Computed values

With r2SCAN molecular dynamics, we obtain for the recoil ejection of Hf from the surface of S-for-O substituted monoclinic HfO2(-111) at 6.9 atoms/nm², from an initially bare slab (kick along the outward normal to the Hf atom, which has 5 Hf-S bonds to the surface and lies 1.21 Å below the highest atom, 1.31 nm² cell at 0 K, one trajectory after a recoil of 16.09 eV, the departing fragment being the kicked atoms with any ligands that hung on them, less any that have broken away) a peak restoring force F_max on the ejecting fragment of 7.03 eV/Å and a rise of the departing fragment at the peak restoring force of 4.09 Å.

With r2SCAN molecular dynamics, we obtain for the recoil ejection of SiCl from the surface of β-Si3N4(0001) functionalized with 6.0 Cl/nm² and 6.0 NH/nm² (SiCl given 33.22 eV along the outward surface normal as one unit, bound by 3 Si-N bonds, Si 1.80 Å beneath the top atom, 1.50 nm² cell, T = 0 K, one MD run, leaving fragment counted as the kicked atoms and any ligands that stayed on them, without those that detached) a peak restoring force F_max on the ejecting fragment of 9.02 eV/Å and a rise of the departing fragment at the peak restoring force of 1.04 Å.